Calculated properties

BaLa8Ir4 in C2/m, (110) surface, 8.2 Å film | r²SCAN | theoretical bandgap 0.00 eV
SnFe2U2 (100) in P4/mbm, No. 127, thickness t = 7.2 Å | GGA-PBEsol | specific surface energy 1.85 J m⁻²
SrS3 (010) in Aea2, No. 41, thickness t = 16.1 Å | HISS | valence band maximum below the vacuum level 5.95 eV
Pd3RuSi2Ge2 in Pm, No. 6 | PET-MAD-S 1.6 (machine-learned potential) | shear sound speed (polycrystalline) 2.636 km s⁻¹ | θ_D from elastic constants 355.8 K
CaMn2NP in Cmcm, (100) surface, 3.6 Å film | r²SCAN | net magnetization 1.72 μB per atom
Ru3Mo2W in P-6m2, No. 187, neutral Mo_W, supercell of 54 atoms | r²SCAN | mean radial shift ⟨Δr⟩ of the defect's first neighbours (negative if inward) -0.001 Å | maximum change in position of a host atom 0.004 Å
AlZnCu2Sc4 (11-20) in R-3m, No. 166, thickness t = 7.0 Å | r²SCAN | specific surface energy 1.40 J m⁻²
In3Ag2Au3 (10-11) in P63/mcm, No. 193, thickness t = 11.0 Å | GGA-PBEsol | electronic density of states near the Fermi level (within about 0.2 eV) 0.346 states/eV per atom
TiAlPt10P2 in I4/mmm | GGA-PBEsol | average volume per atom 14.9 Å³/atom
IrRu2Sc3, (10-10) slab, approximately 8 Å thick, {211} in cubic notation, with rhodium replacing the outermost iridium | r²SCAN | electronic density of states near the Fermi level (within about 0.2 eV) 0.532 states/eV per atom
ordered Sn0.8Ge0.2Se in I4, No. 79 | r²SCAN | m_e* 0.18 m₀
NiCo3Fe3 in I4mm, No. 107 | r²SCAN | net magnetization 2.07 μB per atom
Sn2TiZr2Se10 in P3m1, No. 156, neutral Zr_Sn (site 1 of 2), relative to the pure elements, supercell of 45 atoms | vdW-DF-cx (remark: doubtful: it includes the strain energy of another functional's geometry) | formation energy E_f -2.50 eV
AlFe6Si in P4/mmm, No. 123 | PBEsol+DMFT | largest screened d-shell local moment in the paramagnetic phase 1.659 μ_B | max. instantaneous d moment 2.257 μ_B
Ni2Zr5 in C2/c, No. 15 | HSE | electronic density of states near the Fermi level (within about 0.4 eV) 0.772 states/eV per atom
Ti3VC2N2 in P4/mmm, neutral Ti vacancy (next to 4 C and 2 N), 32-atom cell | TM | electronic density of states near the Fermi level (within about 0.4 eV) 0.405 states/eV per atom